orthorhombic B₃N₂P [Cmc2₁, orthorhombic]
functional: DFT (LDA)
electron effective mass: 0.39 m0

(001) orthorhombic B₂NiTa surface [Pnma, orthorhombic], 4.1 Å slab
functional: MACE-MPA-0 (machine-learned potential)
E_surf: 2.88 J/m2

A15 GaMo₃, Al_Ga, sublattice concentration 1/8
functional: DFT-PBE
DOS near EF (about ±0.4 eV): 0.459 states/eV per atom

AgCuAl2 [Imm2]
functional: PW91
bulk elastic modulus: 102 GPa

BaCaCu4O4 [I-4m2]
functional: DFT-r2SCAN
formation energy per atom: -1.51 eV/atom

(11-20) rhombohedral Ag₃Al₄ surface [R3m, rhombohedral], 4.4 Å slab
functional: DFT-PBEsol
E_surf: 1.11 J/m2

(010) monoclinic ordered YSc₁.₅Al₀.₅N₃ surface [C2/m, monoclinic], 9.7 Å slab
functional: DFT-PBE
ionisation energy: 2.80 eV

tetragonal AgMg₂ [I4/mmm, tetragonal], Cd_Mg, sublattice concentration 1/18
functional: TPSS
remark: doubtful
DOS near EF (about ±0.4 eV): 0.219 states/eV per atom

η2-AlCu
functional: DFT-PBE
closest atom–atom distance: 2.407 angstrom

monoclinic PS₃Sn [Pc, monoclinic], neutral v_S (site 1 of 6), relative to the pure elements, supercell of 40 atoms
functional: DFT (LDA)
remark: doubtful: it includes the strain energy of another functional's geometry
formation energy E_f: 1.30 eV

monoclinic ordered Mg₀.₂₅Zn₀.₇₅O [Pm, monoclinic]
functional: mBJ
electron effective mass: 0.37 m0

Si7Ge6Sn [Cm], Al substituting for Si (site 6 of 7), 1 in 21
functional: GFN1-xTB (tight binding)
calculated energy gap between occupied and unoccupied states: 0.000 eV

(010) monoclinic C₅HfNb₂Ta₂ surface [Cm, monoclinic], 8.9 Å slab
functional: DFT-PBE
work function Φ: 3.60 eV

ZrN [P63/mmc], (10-10) surface, 10.9 Å film
functional: DFT (LDA)
work function Φ: 3.60 eV
observed: ZrN (Fm-3m): work function 3.9 eV

trigonal ordered In₀.₅Ga₀.₅As [P3m1, trigonal], Ge_As (next to 1 Ga and 3 In), sublattice concentration 1/18
functional: DFT-HSE06
largest atomic spin magnetic moment: 0.237 μ_B

(010) orthorhombic HfPdSi surface [Pnma, orthorhombic], 7.7 Å slab
functional: r2SCAN+rVV10
work function Φ: 4.48 eV